Computed values

Q: What does LDA give for an atomically thin sheet of WTeSe (#6) (3-layer stack)?
A: The theoretical band gap is 0.00 eV.

Task: estimate the LDA result for Sc<sub>2</sub>TaNbO<sub>8</sub> (#3) (remark: doubtful: it includes the strain energy of another functional's geometry).
Answer: formation energy -3.53 eV per atom